Calculated properties

Calculations on the band of the wag of PH2 bonded to Si (one mode per cell) at the reacting site after the step PH3(g) → PH2* + H* (at the two atoms of one dimer (bare Si and bare Si)) on clean Si(001)-2×1 (2.4 nm² cell) with GGA-PBEsol (remark: not checked against measurements; the product may have lower forms) yield a per-cell infrared absorption intensity for light polarized normal to the surface of 1.2 km/mol.
Calculations on the band of the bend of CH bonded to two C and Ru (mixed with the C-C stretch of CH bonded to two C and Ru; umbrella of CH3 bonded to C; the highest in wavenumber of 5 such; 2 modes per cell) at the reacting site after the step O-H* + Ru(EtCp)(dmpd) → O-Ru(EtCp)* + Hdmpd (dmpd = 2,4-dimethylpentadienyl) on α-cristobalite SiO2(101) with a single-silanol density of 4.9 nm⁻² (in-plane cell area of 1.6 nm²) with GGA-PBEsol (remark: not checked against measurements; the product may have lower forms) yield a per-cell infrared absorption intensity for light polarized normal to the surface of 0.7 km/mol.
With rev-vdW-DF2, we obtain for the band of the rock of CH3 bonded to O (2 modes per cell) at the reacting site after the step N-H* + Hf(MeCp)2Me(OMe) → N-Hf(MeCp)2(OMe)* + CH4 on β-Si3N4(0001) surface terminated with 6.0 NH2 and 6.0 NH per nm² (in-plane cell area of 1.5 nm²) (remark: not checked against measurements; the product may have lower forms) a per-cell infrared absorption intensity for light polarized normal to the surface of 0.0 km/mol.